Computed values

Crystal  Space group  System  measured  Functional  Remark  Result
BaCaHf2O6  P4/mmm  on the lattice of BaCaTi2O6  -  DFT (r2SCAN)  doubtful  direction-averaged hole mass m_h (harmonic mean) 1.188 m_e
tetragonal SnSi3  P-4m2  +2% equibiaxial strain in (110), other strain components zero  -  DFT-PBE  doubtful: the gap is so narrow that the bands may be inverted  direction-averaged hole mass m_h (harmonic mean) 0.123 m_e
rhombohedral In4Se3S  R3m  P = 2 GPa  -  PBE+D3(BJ)  -  direction-averaged hole mass m_h (harmonic mean) 0.104 m_e
trigonal Tl4V2O7  P-3m1  -1% [1-100] uniaxial strain  -  DFT-PBE  -  direction-averaged hole mass m_h (harmonic mean) 0.706 m_e; energy relative to the unstrained structure 0.099 meV/atom; axial stress under uniaxial loading (tensile positive) -0.173 GPa
monoclinic SnMgSiGeN4  Cm  +2% equibiaxial strain in (001)  -  DFT (LDA)  doubtful  direction-averaged hole mass m_h (harmonic mean) 0.647 m_e
rhombohedral Ga5P3As2  R3m  -  -  DFT (LDA)  -  direction-averaged hole mass m_h (harmonic mean) 0.116 m_e
cubic NaBaZrBiO6  F-43m  +2.4% equibiaxial strain in (001)  -  DFT (LDA)  doubtful  direction-averaged hole mass m_h (harmonic mean) 1.437 m_e
Ge4SSe3  Pm  +0.5% uniaxial strain along [010]  -  rev-vdW-DF2  doubtful  direction-averaged hole mass m_h (harmonic mean) 0.472 m_e
InGaAl2N4  Cm  +2% biaxial strain in the (001) plane  -  DFT-PBEsol  -  direction-averaged hole mass m_h (harmonic mean) 0.545 m_e; energy relative to the unstrained structure 8.876 meV/atom; average in-plane normal stress (+ tensile, − compressive) 5.966 GPa
hexagonal NaLiO  P63/mmc  -  -  DFT-PBEsol  -  direction-averaged hole mass m_h (harmonic mean) 1.448 m_e
tetragonal Mg2SnSiN4  I-4  -  -  PBE+D3  -  direction-averaged hole mass m_h (harmonic mean) 1.068 m_e
CoRh2O4  Fd-3m  -  -  DFT-PBEsol  doubtful: the gap is so narrow that the bands may be inverted  direction-averaged hole mass m_h (harmonic mean) 0.580 m_e
trigonal InGa3Se2S2  P3m1  P = 3 GPa  -  PBE+D3(BJ)  -  direction-averaged hole mass m_h (harmonic mean) 0.268 m_e
vacancy-ordered double perovskite Cs2PtCl6  Fm-3m  +1% uniaxial strain along [111], other dimensions held  -  SCAN  -  direction-averaged hole mass m_h (harmonic mean) 3.561 m_e; energy relative to the unstrained structure 0.086 meV/atom; axial stress under uniaxial loading (tensile positive) 0.288 GPa
orthorhombic TiO2  Pnma  -1.5% equibiaxial strain in (001)  unstrained TiO2 (anatase, I41/amd): hole mass 0.8 m_e (298 K)  DFT-PBE  -  direction-averaged hole mass m_h (harmonic mean) 2.776 m_e; energy relative to the unstrained structure 0.629 meV/atom; average in-plane normal stress (+ tensile, − compressive) -0.344 GPa
InCl  -  two-dimensional crystal  -  DFT-PBE  -  direction-averaged hole mass m_h (harmonic mean) 0.684 m_e; mean in-plane stiffness (2D Young's modulus) 11.08 N/m
CsGeI2Br  Pmmm  +2% biaxial strain in the (001) plane  -  DFT-PBEsol  -  direction-averaged hole mass m_h (harmonic mean) 0.350 m_e; energy relative to the unstrained structure 3.877 meV/atom; average in-plane normal stress (+ tensile, − compressive) 0.831 GPa
tetragonal Pb2SnTiO6  P4mm  -  -  PBE+rVV10L  -  direction-averaged hole mass m_h (harmonic mean) 0.632 m_e
monoclinic YGa3N4  Pc  -  -  vdW-DF-cx  doubtful  direction-averaged hole mass m_h (harmonic mean) 0.534 m_e
W2Mo2Se3STe4  -  sheet, +0.5% biaxial strain in its plane  -  DFT (r2SCAN)  -  direction-averaged hole mass m_h (harmonic mean) 8.330 m_e; energy relative to the unstrained structure 0.584 meV/atom; average in-plane stress σ_2D (+ tensile, − compressive) 0.635 N/m
CuMn2AsSe4  Cm  -  -  DFT-PBEsol  doubtful: the gap is so narrow that the bands may be inverted  direction-averaged hole mass m_h (harmonic mean) 1.022 m_e
monoclinic MnPS3  C2/m  +0.75% [010] uniaxial strain  -  DFT (LDA)  doubtful  direction-averaged hole mass m_h (harmonic mean) 1.080 m_e
trigonal S  P3121  -  S (Fddd): Young's modulus 19.5 GPa; S (amorphous, glassy): shear modulus 2.1 GPa (273 K)  PBE+D3(BJ)  -  direction-averaged hole mass m_h (harmonic mean) 0.812 m_e; G_VRH 9.32 GPa; VRH Young's modulus 23.46 GPa; stiffness matrix element C11 14.05 GPa; stiffness matrix element C12 5.02 GPa
InGaO3  Cm  -  -  DFT-PBE  doubtful  direction-averaged hole mass m_h (harmonic mean) 4.294 m_e
triclinic Ga2ScAlO6  P1  +1% equibiaxial strain in (100)  -  DFT (r2SCAN)  -  direction-averaged hole mass m_h (harmonic mean) 3.832 m_e; energy relative to the unstrained structure 1.489 meV/atom; average in-plane normal stress (+ tensile, − compressive) 2.189 GPa
tetragonal CdSbInS4  I-4  -  -  DFT-PBEsol  -  direction-averaged hole mass m_h (harmonic mean) 0.649 m_e
rhombohedral Zn2HfSiO6  R3  P = 4 GPa  -  DFT (r2SCAN)  doubtful  direction-averaged hole mass m_h (harmonic mean) 2.938 m_e
rhombohedral CdHgZr2S6  R32  -0.8% equibiaxial strain in (0001)  -  DFT-PBEsol  doubtful  direction-averaged hole mass m_h (harmonic mean) 0.621 m_e
tetragonal Zr2GeSiO8  I-4  -  -  DFT-PBE  doubtful  direction-averaged hole mass m_h (harmonic mean) 1.511 m_e
monoclinic YScTa2O8  P2  -  -  DFT (LDA)  -  direction-averaged hole mass m_h (harmonic mean) 1.964 m_e
perovskite HgTiO3  R-3c  -2% [1-100] uniaxial strain  -  DFT-PBE  -  direction-averaged hole mass m_h (harmonic mean) 3.635 m_e
hexagonal SiO2  P6222  +2% equibiaxial strain in (10-10)  -  DFT-PBEsol  doubtful  direction-averaged hole mass m_h (harmonic mean) 2.737 m_e